First-principles data

* TiNiAl₂(110) surface (P4/mmm, no. 123), 4.0-Å-thick slab: LDA (remark: doubtful: it includes the strain energy of another functional's geometry) surface formation energy 1.96 J/m²